Calculated properties

Crystal; Symmetry; Case; Method; Remark; Result
single Re atom on freestanding 1H-TaS2 monolayer with one S vacancy in the top S layer; -; where the adatom comes to rest after approaching the upper face; rev-vdW-DF2; -; "atoms-in-molecules (AIM) charge on Re -0.06 e; Hirshfeld spin moment of Re 0.00 μB; total magnetisation 0 μB; closest Re–S distance 2.39 Å; closest Re–Ta distance 2.47 Å"
aluminum; Fm-3m; Re replacing Al at the coherent twin interface with (111) twin plane; r²SCAN (VASP); -; "Bader charge on Re at the site closest to the fault plane -4.9 e; minimum Re–Al separation for the site nearest the fault plane 2.745 Å; Re off-site displacement (site nearest the fault plane) 0.00 Å; net atomic charge of Re from Bader analysis, far from the fault -5.1 e; smallest rhenium–aluminum separation well away from the fault 2.744 Å; Re off-site displacement (far from the fault plane) 0.00 Å"
ruthenium metal; P63/mmc; Re replacing Ru at the coherent twin interface with (10-11) twin plane; DFT-r2SCAN; -; "Q_Bader of Re on the tighter site of the fault plane 0.37 e; dNN(Re), tighter site in the fault plane 2.519 Å; net atomic charge of Re from Bader analysis, far from the fault 0.35 e; dNN(Re) far from the fault 2.643 Å; ΔV_rel at a site remote from the fault plane 1.2 Å^3"
Re atom dissolved interstitially in amorphous Ti42C17N41; -; relaxed from the largest voids, site-averaged; DFT-r2SCAN; a learned potential made the glass; "QTAIM charge of Re at the saddle point of the hop with the smallest migration barrier 0.87 e; volume of the Bader basin of Re at the easiest hop's saddle 16.6 Å^3; local magnetic moment of Re at the transition state of the lowest-barrier jump 0.0 μB; minimum Re–neighbour separation at the saddle point of the most facile hop 2.03 Å"